Formula  System  Method  Remark  E_upright/heaped − E_flat [eV]
Bi_4 cluster supported on a MoTe2 monolayer  unreacted with the surface  r²SCAN+rVV10  this method missed its lab check  -1.40
zinc cluster containing 5 atoms, supported on titanium(0001)  unreacted with the surface  DFT (PBEsol)  the same calculation in r2SCAN+rVV10 missed its lab check; a larger cell may hold a lower, longer shape; the program warned about an electronic state; the slab's magnetism may be an artefact; the heaped form may be barely stable, or a saddle  1.28
magnesium cluster containing 4 atoms, supported on tantalum(110)  unreacted with the surface  DFT (PBEsol)  the same calculation in r2SCAN+rVV10 missed its lab check; a larger cell may hold a lower, longer shape  1.36
a 4-atom Mn cluster on Ir(111)  unreacted with the surface  RPBE  the same calculation in r2SCAN+rVV10 missed its lab check  1.65
6-atom Ni nanocluster on a bare rutile TiO2(110) support  unreacted with the surface  r²SCAN+rVV10  this method missed its lab check; depends on the slab's thickness  -0.46
a 2-atom Mo cluster on bare monoclinic WO3(001)  unreacted with the surface  rev-vdW-DF2  the same calculation in r2SCAN+rVV10 missed its lab check; may include a change of the surface itself; an atom lies within the surface  0.72
Pt_3 cluster supported on a MoSe2 monolayer  unreacted with the surface  r²SCAN+rVV10  this method missed its lab check  -0.57
Zn_4 cluster on the clean ZrN(100) surface  unreacted with the surface  DFT (PBEsol)  the same calculation in r2SCAN+rVV10 missed its lab check  0.32
Zn_4 cluster on the clean InP(110) surface  unreacted with the surface  r²SCAN+rVV10  this method missed its lab check; the heaped form may be barely stable, or a saddle; the flat form isn't level  0.65
W_5 cluster on graphene  unreacted with the surface  DFT (PBEsol)  the same calculation in r2SCAN+rVV10 missed its lab check; the flat form isn't level  -2.61
zinc cluster containing 3 atoms, supported on copper(111)  unreacted with the surface  RPBE  the same calculation in r2SCAN+rVV10 missed its lab check; the heaped form may be barely stable, or a saddle  0.62
rhodium cluster (n = 5) on a bare monoclinic-phase ZrO2(-111) substrate  unreacted with the surface  rev-vdW-DF2  the same calculation in r2SCAN+rVV10 missed its lab check  -1.62
4-atom zinc cluster supported on hydroxylated α-Al2O3(0001) bearing 15.3 bridging OH per square nanometre  unreacted with the surface  HSE06+D3(BJ)//r²SCAN+rVV10  the same calculation in r2SCAN+rVV10 missed its lab check; the flat form isn't level  -0.42